DFT results

At the HSE level, SrZrN$_2$ (I$\bar{4}$2d) (at 1.5 GPa) shows a mean electron effective mass of 0.53 m_e.

At the r²SCAN level, AlCuS$_2$ (R$\bar{3}$m) (on the lattice of ScCuS2) shows a mean electron effective mass of 0.39 m_e. As measured, unstrained AlCuS2 (I-42d) has an electron mass of 0.12 m_e (single crystal, exciton reflectivity analysis).

At the r²SCAN+rVV10 level, pyrite PtN$_2$ (-1.5% biaxial strain in the (111) plane) shows a mean electron effective mass of 0.46 m_e.

At the HSE level, Ruddlesden-Popper Sr$_2$TiO$_4$ (+4.5% shear strain between [110] and [001]) (remark: doubtful) shows a mean electron effective mass of 0.61 m_e.